Computed values

## SiO2-on-silicon system with (001) substrate orientation, Si dangling bond (backed by three Si, a model of the Pb1 centre) with added F (charge 0; at the interface; nearest its centre are F at 0.8 Å, Si at 0.8 Å and Si at 2.7 Å) in a stack
PBEsol on HSE06 geometries results
remark: atoms' shifts narrowly missed their lab check; one small model of the interface
change in initial-state Si 2p binding energy caused by the defect at one atom 3.6 Å from its centre: -0.02 eV
defect-induced initial-state O 1s binding-energy shift averaged over 2 atoms 3.7 Å from the defect center: -0.10 eV
change in initial-state O 1s binding energy caused by the defect at one atom 3.8 Å from its centre: 0.00 eV
change in initial-state Si 2p binding energy caused by the defect at one atom 3.9 Å from its centre: -0.04 eV
change in initial-state O 1s binding energy caused by the defect at one atom 3.9 Å from its centre: 0.02 eV
change in initial-state Si 2p binding energy caused by the defect at one atom 4.2 Å from its centre: -0.06 eV

## parallel-plate capacitor of wurtzite-type AlN(0001) with both Pt(111) plates grounded, 8 cation planes thick, fcc Pt strained to fit the film, abrupt single-domain model, with 1/3 H added for each outermost cation at its top interface, polarized away from the top interface
TASK on r²SCAN+rVV10 geometries results
remark: the same calculation in HSE06 missed its lab check; an electrode reconstructed
electron Schottky barrier height with polarization pointing away from the interface: 4.24 eV
EC − EF at the interface that the polarisation points towards: 4.40 eV
hole barrier height for polarization directed away from the interface: 1.78 eV
φBp at the interface where P points from the film into the electrode: 1.62 eV

## individual Ti adatom at the Pt(111) B-step with triangular microfacets
transition-state theory on PBEsol results
remark: the same calculation in r2SCAN+rVV10 missed its lab check on barriers; the adatom is metastable, as it's lower once it enters or rearranges the surface
Γ_edge per path for hops along the step foot at 25 °C: 850000 s⁻¹
Γ_edge per path for hops along the step foot at 100 °C: 1.7e+07 s⁻¹
Γ_edge per path for hops along the step foot at 250 °C: 4.8e+08 s⁻¹
Γ_edge per path for hops along the step foot at 400 °C: 3.1e+09 s⁻¹

## alpha-Al2O3 [R-3c], Ca on Al's site next to interstitial Cu, charge +1, spin 1/2, about C1 symmetry, nucleus: Cu with 6 O at 1.86 to 2.03 Å and 2 Al at 2.23 to 2.27 Å, part of the defect and with the most spin
PBEsol on HSE06 geometries results
remark: transition-metal guests' couplings missed their lab check; much of the isotropic part may be the PAW potential's error; the orbital term is left out, and may be large
isotropic hyperfine coupling constant a_iso for ⁶³Cu: -119 MHz

## molybdenum hemicarbide (Mo2C) [Pbcn], migration of the Ta interstitial, axes a < c < b
optB86b-vdW on r²SCAN geometries results
remark: not checked against measurements
migration barrier in all three dimensions: 1.79 eV
formation energy of the highest transition state for Ta migration, referenced to bulk Ta: 6.65 eV
E_int − E_min, with E_int for the true interstitial and E_min for the lowest-energy form, on a host site: 0.81 eV
activation energy for migration as a true interstitial, with no stop on a host atom's site: 1.02 eV

## β-Si3N4(0001) with surface group densities of 6.0 nm⁻² for NH2 and 6.0 nm⁻² for NH, etch step (*N)SiF3 + PF3(g) → *N(PF2) + SiF4(g) (PF3 breaking the last Si-N back bond; once the site has reacted with 2 HF), 1.50 nm² cell
transition-state theory on RPBE//r²SCAN+rVV10 results
remark: r2SCAN+rVV10 missed its lab check on barriers
base-10 logarithm of the reaction rate in s⁻¹ per unoccupied site, starting from the gaseous reactant at 1 Torr and 25 °C: -41.3
base-10 logarithm of the reaction rate in s⁻¹ per unoccupied site, starting from the gaseous reactant at 1 Torr and 250 °C: -23.3
base-10 logarithm of the reaction rate in s⁻¹ per unoccupied site, starting from the gaseous reactant at 1 Torr and 600 °C: -13.6

## breakup of surface-bound Si3H8 into an adsorbed SiH3SiHSiH3 fragment and one hydrogen adatom on the scandium/silicon-terminated (010) face of ScSi (c the shortest axis, b the longest)
optB88-vdW//rev-vdW-DF2 results
remark: not checked against measurements
reaction energy with each species adsorbed separately: -0.24 eV

## the reaction CH3OH* → CH2OH* + H* on Ru(10-15) precovered with 8.9 CO per nm², 1.35 nm² cell
harmonic transition-state theory on rev-vdW-DF2 results
remark: this method missed its lab check on clean surfaces' barriers; the barrier may be too high, as the path starts above the reactants' lowest state; the layer rearranges into a higher form than its reference, and a lower one may exist; the search may have missed a lower arrangement of the layer
log10 of the rate constant of the forward reaction in s⁻¹ at 200 °C: 5.9
log10 of the rate constant of the forward reaction in s⁻¹ at 300 °C: 7.1
log10 of the rate constant of the forward reaction in s⁻¹ at 400 °C: 7.9
log10 kb (s⁻¹ per site, unit coverages) at 300 °C: 7.5